* W₄Se₃STe₄ in Cm, #8: DFT-LDA (remark: doubtful: it includes the strain energy of another functional's geometry) alloy formation enthalpy from the Pm parent compounds WSeTe and WSTe 1.870 meV/atom
* W₂SeSTe₂ in P1, #1: DFT-LDA (remark: doubtful: it includes the strain energy of another functional's geometry) alloy formation enthalpy from the Pm parent compounds WSeTe and WSTe 2.166 meV/atom